DFT results

SCAN+rVV10 gives the (100) facet of UCoP2 in P4/nmm (d_slab = 7.3 Å) (remark: doubtful: it includes the strain energy of another functional's geometry) a γ_surf of 1.86 J/m2. SevenNet-l3i5 (machine-learned potential) gives the (110) surface of CoSn4 in I41/acd (6.5 Å film) a γ_surf of 0.53 J/m2. r²SCAN predicts that the (110) surface of TiV2Ir in F-43m (8.5 Å film) has a γ_surf of 2.78 J/m2. r²SCAN predicts that the (010) surface of Ga2SSeTe in Cm (5.8 Å film) has a γ_surf of 0.35 J/m2. HISS gives the (100) facet of La4HfAs5 in I4 (d_slab = 18.8 Å) (remark: doubtful: it includes the strain energy of another functional's geometry) a γ_surf of 0.95 J/m2. optPBE-vdW predicts that the (10-10) facet of AgCuAl3 in P-3m1 (d_slab = 11.0 Å) (remark: doubtful: it includes the strain energy of another functional's geometry) has a γ_surf of 1.04 J/m2. PET-OMat-S (machine-learned potential) gives the (10-10) surface of NiAs-type AlP in P63/mmc (12.4 Å film) a γ_surf of 0.89 J/m2. r²SCAN predicts that the (110) facet of NbPdSi in Pnma (d_slab = 4.9 Å) has a γ_surf of 2.24 J/m2. HSE12s predicts that the (100) surface of Pt8In in I4/mmm (8.4 Å film) (remark: doubtful: it includes the strain energy of another functional's geometry) has a γ_surf of 2.06 J/m2. r²SCAN gives the (100) facet of Pt2Cu in Pnma (d_slab = 7.6 Å) a γ_surf of 2.06 J/m2. LDA predicts that the (10-10) facet of delafossite YCuO2 in R-3m (d_slab = 5.1 Å) (remark: doubtful: it includes the strain energy of another functional's geometry) has a γ_surf of 1.96 J/m2. EAM (force field) gives the (10-10) facet of TaWCo4 in P-3m1 (d_slab = 4.0 Å) a γ_surf of 2.44 J/m2.